First-principles data

| Compound | Symmetry | Case | Method | Remark | Result |
|---|---|---|---|---|---|
| ZrTi₇Si₈ | Pmmm | - | PBEsol | - | density of states within about 0.4 eV of the Fermi energy 0.567 states/eV per atom |
| MgCd₂Mn₃Te₆ | P4/mmm | at 1 GPa | LDA | - | density of states within about 0.4 eV of the Fermi energy 0.434 states/eV per atom; spin polarization P close to the Fermi level -16.20 %; highest spin magnetic moment among all atomic sites 4.425 μ_B |
| Mo9PtTiCu | P4mm | - | LDA | - | density of states within about 0.4 eV of the Fermi energy 0.828 states/eV per atom |
| Sn₄Se₅Te₃ | P3m1 | constrained to the W₄Se₅Te₃ lattice | PBE | - | density of states within about 0.4 eV of the Fermi energy 0.610 states/eV per atom |
| Sr₄Bi₃ | I4̄3d | +2.4% strain along [111], no Poisson relaxation | PBE | doubtful | density of states within about 0.4 eV of the Fermi energy 0.564 states/eV per atom |
| NbW₂Mo₃S₆Se₆ | P6̄2m | - | LDA | doubtful | density of states within about 0.4 eV of the Fermi energy 0.197 states/eV per atom |
| CaMg2 | P63/mmc | - | PBE+D3(BJ) | - | density of states within about 0.4 eV of the Fermi energy 0.601 states/eV per atom |
| TaVN₂ | P6̄ | at 6 GPa | PBEsol | - | density of states within about 0.4 eV of the Fermi energy 0.220 states/eV per atom |
| HfMn₂ | P6₃/mmc | -1% (112̄0) biaxial strain | LAK | - | density of states within about 0.4 eV of the Fermi energy 1.094 states/eV per atom |
| GeSi5C5Sn | Pm | - | PBEsol | - | density of states within about 0.4 eV of the Fermi energy 0.113 states/eV per atom |
| Ru2Al9 | P21/c | at 3 GPa | PBE | - | density of states within about 0.4 eV of the Fermi energy 0.374 states/eV per atom |
| Pt₄Bi₇Sb | R3 | ε_biax = +1.6% in the (0001) plane, all other strains zero | PBEsol | - | density of states within about 0.4 eV of the Fermi energy 0.373 states/eV per atom; ΔE vs. the undeformed cell 7.949 meV/atom; mean biaxial stress (tension positive) 3.056 GPa |
| Zr₂S₂TeSe | P3m1 | - | PBE+D3(BJ) | - | density of states within about 0.4 eV of the Fermi energy 0.188 states/eV per atom |
| RuIr3O8 | C2/m | +4.5% shear strain between [001] and [100] | r²SCAN | - | density of states within about 0.4 eV of the Fermi energy 0.456 states/eV per atom; ΔE vs. the undeformed cell 15.10 meV/atom; shear stress component 10.17 GPa |
| Nb₂S₃Se | P3̄m1 | - | PBE+D3(BJ) | doubtful | density of states within about 0.4 eV of the Fermi energy 0.689 states/eV per atom |
| Ti2CdPb | I4/mmm | - | PBEsol | - | density of states within about 0.4 eV of the Fermi energy 0.937 states/eV per atom |